Calculations on a Mn substitutional (Mn_Ge) in alpha-Ge (at the measured lattice, charge -1, spin 2, about Cs symmetry, nucleus: Ge with 3 Ge at 2.43 to 2.45 Å and 1 Mn at 2.50 Å, 2.5 Å from the atom with the most spin) with DD-PBE0 on HSE06 geometries (remark: the isotropic part lacks core polarization) yield a ⁷³Ge isotropic HF parameter a of 9.49 MHz and a uniaxial part (A∥ − A_iso)/2 of the Ge-73 hyperfine tensor of 2.01 MHz.

Calculations on Cd on Ge's site in rutile GeO2 (P42/mnm) (charge 0, spin 1, about D2h symmetry, nucleus: Ge with 6 O at 1.87 to 1.89 Å, 3.46 Å from the atom with the most spin, mean of 4 alike) with r²SCAN on HSE06 geometries (remark: the isotropic part lacks core polarization) yield a ⁷³Ge isotropic HF parameter a of 2.49 MHz and a uniaxial part (A∥ − A_iso)/2 of the Ge-73 hyperfine tensor of -0.06 MHz.

With HSE, we obtain for Ag on Si's site in zinc-blende SiGe (F-43m) (an ordered alloy, charge -1, spin 1, about C3v symmetry, nucleus: Ge with 4 Si at 2.39 to 2.40 Å, 6.12 Å from the atom with the most spin, mean of 3 alike) (remark: the ground state is unsure; the isotropic part lacks core polarization) a ⁷³Ge isotropic HF parameter a of -3.25 MHz and a uniaxial part (A∥ − A_iso)/2 of the Ge-73 hyperfine tensor of -0.65 MHz.